Be/Ge co-substituted wurtzite AlN with cation-site fractions of 8.33% Be and 8.33% Ge, zero external stress, random alloy modelled by one Al₄₀Be₄Ge₄N₄₈ SQS; r2SCAN+rVV10; mean internal parameter u: 0.3813